With r2SCAN, we obtain for the (112) surface plane of Sr8Al11SbO24Se2 [No. 81] a surface energy σ of 1.00 J m⁻².
With r²SCAN+rVV10, we obtain for Cu2ZnSnTe2Se2 [C2] an atomic volume of 25.4 Å^3/atom.
With r2SCAN, we obtain for Cu3Au-type MgPt3 a magnetization M of 0.00 μB/atom.
Calculations on La2SiO5 [No. 14] with r²SCAN, quasi-harmonic to first order yield an αV/3 at room temperature (r2SCAN) of 5.8 ppm/K, a r²SCAN mean coefficient of linear thermal expansion (CLTE) between 300 and 1000 K of 6.7 ppm/K, an average Grüneisen parameter at room temperature (r2SCAN) of 0.68, a constant-volume thermal pressure coefficient at room temperature from the r2SCAN functional of 1.44 MPa/K, a r2SCAN a-axis CTE at room temperature of 8.7 ppm/K and an axial thermal expansivity along b at room temperature from r²SCAN of -1.7 ppm/K.
Calculations on PmHO [R-3m] with vdW-DF3-opt2 (remark: 4f moments left out) yield a magnetization M of 0.00 μB/atom.
With r2SCAN, we obtain for Na2Zn2Si2O7 [No. 40] an atomic volume of 12.3 Å^3/atom.
With r2SCAN, we obtain for the (2-1-13) surface plane of Nb8Rh [No. 148] a work function of 4.43 eV.
Calculations on KGaGeSe4 [No. 58] with r²SCAN+rVV10 yield a formation energy from the elements of -0.80 eV/atom.
Calculations on the (001) surface of Pd7Se4 [P21212] (slab: large) with RPBE yield a *CO adsorption energy ΔE from RPBE of -0.577 eV.
Calculations on CaMgSiO4 olivine with an optimally tuned hybrid yield a calculated band gap Eg of 8.35 eV.
With r2SCAN, we obtain for Mg2Pd2Ga [No. 71] an atomic volume of 17.3 Å^3/atom.
Calculations on Mg2GaPN4 [No. 31] with r²SCANh yield a calculated direct band gap of 3.97 eV, a calculated density of 3.91 g cm⁻³ and an energy relative to competing phases of 35 meV atom⁻¹.